Compound	Space group	Theory	Computed energy gap [eV]
B₄RhTa₃	No. 12	PBE	0.00